| crystal | space group | method | result |
|---|---|---|---|
| L12 FeNi₃ | Pm3̄m | r2SCAN meta-GGA | compression modulus 211 GPa |
| Tl₂BaSnTe₄ | Ama2 | r2SCAN+rVV10 | elastic shear modulus 7 GPa; modulus of elasticity in tension 18 GPa |
| RbScO₂ | P6₃/mmc | r2SCAN meta-GGA | net magnetic moment μ 0.00 μB/atom |
| scheelite SrWO₄ | I4₁/a | HSE06 hybrid DFT | calculated direct band gap 6.07 eV; calculated band gap in the presence of spin-orbit coupling 6.03 eV |